Task: estimate the ωB97X-D3(BJ) result for the initial complex of Ti(CH3)Cl3 with BH3 on the gas-phase ligand-exchange pathway to TiH(CH3)Cl2 + BH2Cl (singlet).
Answer: B–Cl separation for the bond created by the reaction 3.49 Å and Mayer bond order of the new B–Cl bond made by the reaction 0.00

Q: What does HSE06 on r2SCAN geometries give for an In atom (bonded to 5 O; to 6 O without the defect; 2.25 Å from the defect) at an O vacancy (charge 0; the missing O was bonded to 4 In; nearest metals In at 1.7 Å, In at 2.1 Å, In at 2.2 Å, In at 2.4 Å and Ga at 3.4 Å) in amorphous In-Ga-Zn oxide (In:Ga:Zn = 3:1:2) (remark: such values missed their lab check, which had only other elements; a learned potential made the glass; includes a lasting rearrangement of the glass)?
A: The C_Q(¹¹⁵In) is -275 MHz.

Q: What does r²SCAN give for an O atom (bonded to 2 In and 1 Ga; 2.90 Å from the defect) at interstitial H (charge -1; as a hydroxyl; nearest metals Ga at 2.4 Å, In at 2.7 Å, In at 2.8 Å, Ga at 3.1 Å and Zn at 3.4 Å) in amorphous In-Ga-Zn oxide (In:Ga:Zn = 1:3:2) (remark: such values missed their lab check; a learned potential made the glass; metals trap two of the electrons, and in HSE06 such forms are almost never as stable as charge +1)?
A: The ¹⁷O QCC (C_Q) is 5.47 MHz and the quadrupole asymmetry parameter η is 0.15.

Task: estimate the r²SCAN result for a Ga atom (bonded to 4 O and 1 H; to 4 O without the defect; 1.96 Å from the defect) at interstitial H (charge -1; as H on metal; nearest metals Zn at 1.6 Å, Ga at 2.0 Å, Zn at 3.0 Å, Zn at 3.1 Å and In at 3.2 Å) in low-density amorphous InGaZnO4 (5.53 g/cm³) (remark: such values missed their lab check; a learned potential made the glass; usually not the lowest form at this charge).
Answer: C_Q(⁷¹Ga) -23.2 MHz and quadrupole asymmetry parameter η 0.46

Task: estimate the HSE06 result for a Ta-on-B substitution in cubic BP (neutral, 2 unpaired electrons) (remark: from a small supercell, whose images affect the defect strongly).
Answer: tantalum–phosphorus distance for the 4 closest phosphorus neighbors 2.29 Å and Ta–P bond-stretching stiffness for each of the 4 P atoms closest to Ta 19.2 eV/Å²

Task: estimate the RPBE//rev-vdW-DF2 result for the reaction ScCp2* + AlH(CH3)2Cl* → Sc(CH3)Cp2* + AlH(CH3)Cl* on Al/Sc-terminated Al3Sc(111) (remark: this method puts whole depositions too far uphill).
Answer: reaction energy E_rxn, non-interacting separate adsorbates 0.46 eV

Q: What does HSE06 give for interstitial H near the interface of orthorhombic HfO2(100) on amorphous SiO2 (0.8 Å into the amorphous SiO2 from interface 2, bonded to 1 O at charge +1, bonded to 2 Hf at charge -1, Fermi level at the VBM of orthorhombic HfO2, against H2 molecules) (remark: one site in one model; not checked against measurements)?
A: The formation energy of the defect with charge q = +1 is -4.02 eV.

Q: What does r²SCAN give for a Zn atom (neighbours O at 1.86, 1.88 and 2.05 Å; nearest metal Zn at 2.95 Å; 2.16 Å from the defect) at an O vacancy (charge +1; the missing O was bonded to 1 Ga and 2 Zn; nearest metals Ga at 1.8 Å, Zn at 2.0 Å, Zn at 2.2 Å, In at 2.9 Å and Ga at 3.4 Å) in amorphous InGaZnO_x (In/Ga/Zn molar ratio 5/1/3) (remark: a learned potential made the glass; this form is never the stable one in HSE06)?
A: The s-orbital spin population in the atom's PAW sphere is 0.004 electrons, the atomic p spin population (PAW sphere) is 0.012 electrons and the nd↑ − nd↓ in the atom's PAW sphere is 0.010 electrons.

Q: What does r²SCAN give for 4H-SiC:Bi (P63mc, [Bi] = 1.0×10²¹ cm⁻³, 2.08% of Si sites) (periodic array of neutral dopants, site beside 4 C (quasi-cubic), at the undoped r2SCAN lattice, site symmetry 3m, no spin-orbit coupling) (remark: not checked against measurements; another form is close in energy, and other methods may prefer it; its carriers are neither clearly free nor bound)?
A: The mean energy of the majority-spin Bi s level in the conduction band (above the valence band edge) is 2.57 eV, the bottom of the majority-spin Bi s level in the conduction band (above the valence band edge) is 2.08 eV, the top of the majority-spin Bi s level in the conduction band (above the valence band edge) is 2.79 eV, the filling of the majority-spin Bi s level in the conduction band is 55 % and the share on Bi of the majority-spin Bi s level in the conduction band is 30 %.

Task: estimate the HSE06 result for Gd on Zr's site in HfZrO4 in P21 (an ordered alloy) (remark: the host's gap may be too narrow; not checked against measurements; 4f levels left out).
Answer: (-1/+1) transition level above the valence band 0.80 eV and (-1/+1) transition level below the conduction band 4.94 eV

Task: estimate the PBEsol result for rock salt Al0.75Sc0.25N with Ge on 6.25% of the cation sites and compensating vacancies on 2.08% of the cation sites (stress-free, one quasi-random Al32Sc12Ge3N48 cell) (remark: not checked against measurements).
Answer: unit-cell dimension a 4.180 Å

Q: What does optB88-vdW//rev-vdW-DF2 give for atomic N adsorbed on Ru(0001) precovered with 11.8 O per nm² (1.02 nm² cell) (remark: the same calculation in rev-vdW-DF2 missed its lab check on clean surfaces)?
A: The ΔEf [NH3(g)/H2(g) reference] is 1.05 eV and the weakening of adsorption relative to the clean surface (positive if weaker) is 1.43 eV.

Task: estimate the RPBE//rev-vdW-DF2 result for CH adsorbed on Si-terminated ZrSi2(021) (axes c < a < b) (remark: the same calculation in rev-vdW-DF2 missed its lab check).
Answer: ΔEf [CH4(g)/H2(g) reference] 1.05 eV

Task: estimate the rev-vdW-DF2 result for the reaction CHNH* → CNH* + H* on Co(0001) (remark: not checked against measurements).
Answer: reaction energy E_rxn, non-interacting separate adsorbates 0.11 eV

Task: estimate the a mean-field microkinetic model on r2SCAN+rVV10//rev-vdW-DF2 (worse than guessing on published processes) result for Mo thermal ALD on Mo(110) with a Mo(toluene)2–H2O pulse sequence (doses: 10 Pa for 2 s then 100 Pa for 10 s, with 5 s purges) (remark: this model missed its lab check; the model has no sink for the precursor's carbon, so any that stays limits growth; saturation is unsure, as dense layers rebuild the surface; no growth of Mo, with solid MoO2 favoured; that may be false, as this functional puts deposition too far uphill).
Answer: net Mo GPC at 300 °C 0.00 atoms/nm²

Task: estimate the r2SCAN+rVV10 result for a free-standing (100)-cut membrane of rutile-structured TiO2 (P42/mnm) comprising 6 cationic layers (2×2 cell, with 5 H2O taken up on each face per 54 Å² cell) (remark: not checked against measurements; some molecules are loosely bound and turn easily; sensitive to the arrangement of H; the k-mesh can miss a band edge).
Answer: EA (bulk band edge, mean of both faces) 4.11 eV

Q: What does rev-vdW-DF2 give for surface-bound SiCl on the mixed Co/Si-terminated (110) plane of CoSi2 (1.21 nm² cell) (remark: not checked against measurements)?
A: The adlayer formation energy per adsorbate at 0.8 nm⁻², from SiH4(g), HCl(g) and H2(g) is -1.75 eV, the adlayer formation energy per adsorbate at 6.6 nm⁻², from SiH4(g), HCl(g) and H2(g) is -1.74 eV, the adlayer formation energy per adsorbate at 7.4 nm⁻², from SiH4(g), HCl(g) and H2(g) is -1.72 eV and the adlayer formation energy per adsorbate at 9.9 nm⁻², from SiH4(g), HCl(g) and H2(g) is -1.53 eV.

Task: estimate the RPBE//rev-vdW-DF2 result for SiH3Cl(ads) → SiH2Cl(ads) + H(ads) on HfSi(210) (Si termination, b < c < a setting) (remark: it probably has a faster way to split).
Answer: forward barrier Ea,fwd, referenced to the adsorbed reactant 0.23 eV and transition-state level on the energy profile, with the gas-phase reactant as zero -0.46 eV

Task: estimate the r2SCAN+rVV10 result for one NO molecule in hydrogenated a-SiC containing 42 atom % H (Si40C44H60 supercell) (at one cell's lowest site, centred 2.46 Å from the nearest atom of the undisturbed glass, closest contact O to H 2.46 Å, at rest) (remark: the glass is a bond-switching model; the search can miss sites where the gas takes an electron or reacts).
Answer: highest harmonic vibrational wavenumber of the guest in the rigid glass 1940 cm⁻¹, ω_harm of the guest (2nd highest mode, fixed host) 160 cm⁻¹, 3rd highest harmonic vibrational wavenumber of the guest in the rigid glass 130 cm⁻¹, 4th highest harmonic normal-mode frequency of the gas species with the glass network fixed 120 cm⁻¹, 5th highest harmonic normal-mode frequency of the gas species with the glass network fixed 60 cm⁻¹ and 6th highest harmonic normal-mode frequency of the gas species with the glass network fixed 40 cm⁻¹

Q: What does ωB97M-V//ωB97X-D3(BJ) give for the gas-phase dissociative electron attachment e⁻ + MgCp(SH) → MgCp + SH⁻ (remark: not checked against measurements)?
A: The Eth (thermochemical, 0 K) is 1.47 eV.

Q: What does r2SCAN+rVV10 give for the reaction P=O + NH3 → P(NH2)-OH of one molecule with one P=O bond in Si28B6P4O75 model of BPSG with three B and two P for every 14 Si (at one 1.45 Å bond picked for a low transition state, with the attacked P bonded to O at 1.45, O at 1.56, O at 1.57 and O at 1.58 Å, and the double bond's O to P at 1.45 Å, the 1st of 2 such) (remark: this method missed its lab check on reaction energies; the glass is a bond-switching model)?
A: The Gibbs energy of reaction ΔrG (25 °C, all partial pressures 1 bar) is 0.99 eV, the Gibbs energy of reaction ΔrG (400 °C, all partial pressures 1 bar) is 1.62 eV and the Gibbs energy of reaction ΔrG (900 °C, all partial pressures 1 bar) is 2.41 eV.

Q: What does HSE06 on r2SCAN geometries give for an O atom (bonded to 1 In, 1 Ga and 1 Zn; 3.38 Å from the defect) at an O vacancy holding one H (charge +1; as H on metal; the missing O was bonded to 3 In and 1 Zn; nearest metals Zn at 1.9 Å, In at 2.1 Å, In at 2.5 Å, In at 2.6 Å and Zn at 3.5 Å) in amorphous InGaZnO_x (In/Ga/Zn molar ratio 2/1/1) (remark: such values missed their lab check; a learned potential made the glass)?
A: The ¹⁷O QCC (C_Q) is 5.72 MHz.

Task: estimate the HSE06 (partly with r2SCAN force constants) + T-matrix and Boltzmann transport result for a Sr-on-Si substitution in zinc-blende SiC (charge +2, 2 unpaired electrons, no free-carrier scattering, 1e20 defects/cm³) (remark: the same calculation in r2SCAN missed its lab check on dopants that give free carriers; the defect's scattering is probably a little low; leaves out scattering by the defect's spin or reorientation; may not be converged in the phonon mesh; from a small supercell, whose images affect the defect strongly).
Answer: 200 K lattice thermal conductivity 216 W/m·K, 400 K lattice thermal conductivity 150 W/m·K and 600 K lattice thermal conductivity 115 W/m·K

Q: What does r2SCAN+rVV10//rev-vdW-DF2 give for the formation of W((CH3)3CN)* and CH3C(CH2)(CH3)N* from the adsorbed W(CH3C(CH2)(CH3)N)((CH3)3CN) complex on W(110) (remark: the same calculation in rev-vdW-DF2 missed its lab check; a ligand is bound by another atom than usual)?
A: The forward barrier Ea,fwd, referenced to the adsorbed reactant is 1.01 eV.

Q: What does a collision-limit estimate on ωB97M-V//PBE0-D3(BJ) give for the gas-phase reaction TaBr5 → TaBr4 + Br (remark: not checked against measurements)?
A: The common logarithm of an upper bound on the high-pressure-limit rate constant in s⁻¹ at 200 °C is -10.2, the common logarithm of an upper bound on the high-pressure-limit rate constant in s⁻¹ at 300 °C is -5.5 and the common logarithm of an upper bound on the high-pressure-limit rate constant in s⁻¹ at 400 °C is -2.2.

Task: estimate the r²SCAN result for the 11 O atoms (those within 4 Å of the defect) at an O vacancy (charge +2; the missing O was bonded to 1 Ga and 3 Zn; nearest metals Zn at 2.0 Å, Zn at 2.3 Å, Zn at 2.5 Å, Ga at 3.2 Å and Ga at 3.2 Å) in amorphous oxide of Ga and Zn in the atomic ratio 1:1 (remark: not checked against measurements; a learned potential made the glass; includes a lasting rearrangement of the glass; without the cell's charged background, about 0.2 eV higher per unit of positive charge).
Answer: average initial-state O 1s BE shift vs. the same atoms in the defect-free cell 0.57 eV

Task: estimate the r2SCAN + T-matrix and Boltzmann transport result for Sr on Ga's site in zinc-blende GaAs in F-43m (charge -1, Sr relaxed off the site, no free-carrier scattering, 1e20 defects/cm³) (remark: this method missed its lab check on dopants that give free carriers; rough, as an atom is too loosely held to be harmonic).
Answer: average defect scattering rate of 0.5 THz phonons from mass contrast alone 0.00074 ns⁻¹, average defect scattering rate of 1 THz phonons from mass contrast alone 0.015 ns⁻¹, average defect scattering rate of 1.5 THz phonons from mass contrast alone 0.14 ns⁻¹, average defect scattering rate of 2 THz phonons from mass contrast alone 1.3 ns⁻¹, average defect scattering rate of 3 THz phonons from mass contrast alone 2.2 ns⁻¹ and average defect scattering rate of 4 THz phonons from mass contrast alone 0.40 ns⁻¹

Q: What does HSE06 give for Cd-doped polar orthorhombic ZrO2 (Pca2₁) with Cd on 3.12% of cation sites and charge-compensating vacancies on 1.56% of O sites (stress-free, one quasi-random Zr31CdO63 cell) (remark: not checked against measurements)?
A: The bulk modulus (Voigt–Reuss–Hill average) is 204 GPa and the shear modulus (Voigt–Reuss–Hill average) is 101 GPa.

Q: What does r2SCAN with HSE06 band edges give for an Au interstitial defect in GeSi3 in P-4m2, No. 115 (an ordered alloy) (remark: a lower state may be missing; spin-orbit coupling matters here, and is left out; less sure for a partly filled d or f shell; a charge may not be stable; this method missed its lab check)?
A: The (0/+1) donor level above the valence band is 0.74 eV, the (0/+1) donor level below the conduction band is 0.19 eV, the (-1/0) acceptor level above the valence band is 0.90 eV and the (-1/0) acceptor level below the conduction band is 0.02 eV.

Task: estimate the rev-vdW-DF2 result for cleavage of the bond between Ti and the CH3CH(CH2)CH3 ligand in Ti(CH3CH(CH2)CH3)Cl3* giving TiCl3* and CH3CH(CH2)CH3* on Al-terminated γ-TiAl(110) (remark: this method missed its lab check).
Answer: forward barrier Ea,fwd, referenced to the adsorbed reactant 0.61 eV

Task: estimate the r2SCAN with HSE06 band edges result for a Rh-on-Si substitution in β-Si3N4.
Answer: ZPL energy for electron capture by the 0 charge state 3.34 eV, Franck-Condon shift dFC for capture of an electron by a center of charge 0 0.64 eV, mean phonon energy Eph for capture of an electron by the 0 charge state 102 meV, lower limit on the Huang–Rhys factor for electron capture by a center of charge 0 6.3, classical electron capture barrier ΔEb (initial charge 0) 2.85 eV and full width at half maximum of the emission band at 300 K for electron capture at charge 0 0.61 eV

Q: What does r2SCAN+rVV10//rev-vdW-DF2 give for the reaction Rh(hfac)(CO)2(g) + Zn(C2H5)2(g) → Rh(s) + Zn(C2H5)(hfac)(g) + 1/2 C2H4(g) + 1/2 C2H6(g) + 2 CO(g) (hfac: hexafluoroacetylacetonate) (remark: this method missed its lab check, putting depositions too far uphill)?
A: The ΔE_elec of reaction is 0.49 eV, the ΔG_rxn (200 °C, each gas at 1 bar) is -0.99 eV, the ΔG_rxn (300 °C, each gas at 1 bar) is -1.27 eV and the ΔG_rxn (400 °C, each gas at 1 bar) is -1.55 eV.